First-principles data

[PBE0-D3(BJ)/SMD//B3LYP-D4] Si-O bond breaking by OH⁻(aq) in SiO2 modeled as a SiF3-OSi(OH)2F cluster, microsolvated by 3 extra waters, 1 mol/L etchant, associative route (remark: this method missed its lab check): Δ‡G at 25 °C (greatest increase from the reactants or any preceding local minimum) = 69.2 kJ/mol, log10 of the reaction rate per bond in 1/s from the Eyring equation at 25 °C with 1 M etchant = 0.7
[r2SCAN ΔSCF] Mo(110)/a-Al2O3/Mo(110) stack with 6.2 extra O atoms per nm², O atom (bonded to 2 Al at 1.75 to 1.83 Å and 1 Mo at 2.17 Å; bonded to the added Mo; 3.7 Å into the amorphous Al2O3 from the electrode's outer plane) at Mo on Al's site (1.9 Å into the amorphous Al2O3 from the electrode's outer plane) in a stack (remark: atoms' shifts narrowly missed their lab check; one small model of the interface; the stack has a lower, rebuilt form; includes a wider rearrangement of the stack; the shift's zero is unsure by a few tenths of an eV): O 1s core-level shift (CLS) referenced to the average binding energy 3 to 5.5 Å from the metal in amorphous Al2O3 with the defect absent = -1.30 eV
[HSE] alpha-quartz O2Si, Ge atom occupying a Si lattice site adjacent to a B atom occupying a Si lattice site (Ge_Si–B_Si), charge +1, spin 1, about C1 symmetry, nucleus: Ge with 4 O at 1.71 to 1.79 Å, part of the defect, 3.55 Å from the atom with the most spin (remark: HSE06, which gave the structure, may spread the hole too far; the isotropic part lacks core polarization): ⁷³Ge hyperfine principal value A1 (ordered by increasing magnitude) = 1.97 MHz, intermediate-magnitude principal value of the ⁷³Ge hyperfine tensor = 2.60 MHz, germanium-73 hyperfine interaction along the principal axis of strongest coupling = 2.72 MHz
[PBE0-D3(BJ)/SMD//B3LYP-D4 with no outer waters and a literature proton hydration energy] acid dissociation [Cu(OH)(H2O)] ⇌ [Cu(OH)2]⁻ + H⁺ in water (remark: the same calculation in ωB97M-V/SMD missed its lab check; the method's mean absolute error on like measurements is 4.1 log units): pK_a at 25 °C = 11.0
[RPBE+D4] interstitial B at the coincidence interface of tetragonal MoSi2(110) with two sheets of graphene, 0.71 nm² per solute atom, 4:13 coincidence of surface unit cells, 13.9° in-plane rotation, strain in graphene of 2.1% and 1.8% (remark: not checked against measurements; an idealized interface, with no sites tried inside the graphene): segregation energy at the most stable site, relative to an interstitial site in bulk MoSi2 (negative = favourable) = -1.68 eV
[rev-vdW-DF2] adsorbate-free anatase TiO2(101), ordered monolayer of the thiol C6H6S (R-SH → RS* + H*, R = phenyl, H* on a surface anion), packing density 2.58 molecules/nm², 1 per supercell (remark: not checked against measurements; protons moved, so the layer isn't quite the equation's product): reaction energy per molecule relative to the uncoated surface and gas-phase molecules (negative = favorable) = -1.21 eV, reaction energy per unit area relative to the uncoated surface and gas-phase molecules (negative = favorable) = -3.1 eV/nm²
[scalar-relativistic Hartree-Fock] isolated neutral Cl–I diatomic system, lowest-energy state found, with respect to the isolated atoms (remark: not checked against measurements): pair potential V(r) at r = 2 Å = 0.510 eV, pair potential V(r) at r = 2.2 Å = -0.725 eV
[r2SCAN-D4//ωB97X-D3(BJ)] gas-phase dissociative electron attachment e⁻ + BMe(OMe) → B(OMe) + CH3⁻ (remark: not checked against measurements): thermodynamic threshold energy at 0 K = 2.68 eV
[r2SCAN+rVV10] polar orthorhombic (Pca21) Hf0.5Zr0.5O2 with Ce on 12.5% of the cation sites, (111) film at +2% biaxial strain, one quasi-random Hf14Zr14Ce4O64 cell, single domain, axis 1 the long one and 3 along the polarization as counted from fluorite: clamped-ion e33 = 0.61 C m⁻², e33, ionic part = -2.13 C m⁻², clamped-ion elastic constant C33 = 405 GPa
[r²SCAN] 2H-S2W (space group No. 194), interstitial H adjacent to a vacancy on the S sublattice (H_i–V_S), 2H polytype, at the measured lattice, charge +1, C3v symmetry, local vibrational mode: the 2nd highest of 2, 2-fold degenerate: Δω_harm (H→D at the defect) = -240.5 cm^-1, harmonic isotopic frequency ratio ω_H/ωD (D substituted for the H atom of the defect) = 1.409
[r²SCAN] additional lanthanum atom in the amorphous WN matrix, optimized from starting points in the largest free-volume pockets, avg. over sites (remark: a learned potential made the glass): Bader effective charge of La at the easiest hop's saddle, positive for electron loss = 1.68 e, Bader volume of La at the saddle point of the lowest-barrier hop = 18.5 Å3, La magmom at the transition state of the easiest hop = 0.0 Bohr magnetons, distance from La to its nearest atom at the easiest hop's saddle = 2.32 angstrom
[r2SCAN+rVV10] glassy Nb2O5, one Ar atom, at the bottleneck of one simulation cell, within a ring of 7 Nb and 7 O, centered 1.86 Å from the nearest atom of the unperturbed glass, shortest contact Ar···O 2.46 Å (remark: a learned potential made the glass; bonds of the glass change): distance covered in the barrier-crossing hop = 6.3 angstrom, net displacement of the most displaced host atom in the barrier-crossing event = 1.9 angstrom, Em of that single hop from its higher-energy site (coarser settings) = 0.85 eV, migration energy Em for that individual jump from its deeper side, computed with coarser settings = 2.46 eV